Calculated properties

Compound; Space group; Case; Functional; Remark; Result
VCrPt6; P4/mmm; -1.5% biaxial strain in the (001) plane; LDA; -; "mean density of states in a window of roughly ±0.2 eV centred on E_F 0.978 states/eV per atom; spin polarisation near the Fermi level 57.01 %; maximum spin magnetic moment on a single atom 2.861 Bohr magnetons"
CaLa2O4; Fd-3m; -; GGA-PBEsol; -; "Poisson's ratio ν_H in the Hill approximation 0.335; speed of sound (longitudinal, polycrystalline) 5.396 km s⁻¹; polycrystalline transverse sound velocity 2.686 km s⁻¹; Debye temperature from elastic constants 341.0 K"
VMo₂PtSe₈; P2/m; -; r²SCAN+rVV10; -; total magnetic moment per atom 0.1 μB per atom
BaB2O3F2; P31m; -; SCAN+rVV10; -; atomic volume 11 Å³ per atom
MgHfNi₄; F4̄3m; (001) plane strained biaxially by -3.6%; OFR2; -; atomic volume 12 Å³ per atom
Ta7CrAu4; I4mm; -; PET-OMat-S (machine-learned potential); -; "Voigt–Reuss–Hill shear modulus 52.99 GPa; E_VRH 145.5 GPa; single-crystal elastic constant C11 299.5 GPa; single-crystal elastic constant C12 118.7 GPa; single-crystal elastic constant C13 158.1 GPa; single-crystal elastic constant C33 244.3 GPa"
PbSrPBr; R3m; -; DD-r²SCANH; -; calculated VBM–CBM gap 2.3 eV
MoSi₄C₅; R3m; (0001) plane strained biaxially by -1%; GFN1-xTB (tight binding); -; calculated VBM–CBM gap 0.0 eV
Mg3Nb2O8; C2/m; -3% uniaxial strain along [100], other dimensions held; HSE06+BSE; -; "exciton binding energy (lowest direct state) 1.650 eV; energy of the lowest optically active exciton 4.768 eV; reflectivity at 589 nm 10.82 %; 589 nm refractive index 1.980"
Mg₄CdTe₅; P3m1; -; GGA-PBEsol; -; E_form -0.7 eV atom⁻¹
Hf₃S₅Te; P3m1; (0001) plane strained biaxially by +2.4%; BEEF-vdW; -; "mean density of states in a window of roughly ±0.2 eV centred on E_F 0.219 states/eV per atom; energy relative to the unstrained structure 10.33 meV atom⁻¹; average in-plane stress (tensile positive) 2.833 GPa"
C₂N₂Te₃; Pnma; (100) plane strained biaxially by +2.4%; r²SCAN+D3(BJ); doubtful; m_h* (harmonic average over directions) 1.531 mₑ
Ta₆VRu; I4/mmm; -; RPA@r²SCAN; -; E_form -0.2 eV atom⁻¹
GeSnO₄; C2; -; r²SCAN; -; E_form -1.6 eV atom⁻¹
C₂₄H₂₂N₂O₄; P1̄; at 1.5 gigapascals; LDA; -; CBM effective mass 1.50 mₑ
Rh₇Al; Fm3̄m; -; BEEF-vdW; -; E_form -0.3 eV atom⁻¹
UBC; Cmcm; -; PET-OMat-S (machine-learned potential); without LO-TO splitting; top zone-centre optical mode 949 cm-1
VGaF₃; Pm3̄m; (001) plane strained biaxially by -2%; r²SCAN0; -; atomic volume 14 Å³ per atom
Rb2FeF5; P4/mmm; +1.5% uniaxial strain along [001]; r²SCAN; -; total magnetic moment per atom 0.0 μB per atom
LaNi₂AsN; Cmcm; strained +4.5% in shear between [001] and [010]; GGA-PBEsol; -; "reflectivity at 589 nm 44.16 %; 589 nm refractive index 2.547; k (589 nm) 2.380; 193 nm refractive index 2.160; k (193 nm) 1.562"
Ba2SH2; I4/mmm; on the lattice of Ra2SH2; HSE; -; "calculated minimum direct energy gap 3.215 eV; median energy of optical transitions 6.792 eV"
Rh4NiFe5; P3m1; -; r²SCAN+rVV10; -; total magnetic moment per atom 1.7 μB per atom
Zr₃PdNi₃P₄; Pm; -; PET-OMat-S (machine-learned potential); -; bulk modulus K 149 GPa
SrCaMo₂O₈; I4̄; -; BEEF-vdW; -; atomic volume 15 Å³ per atom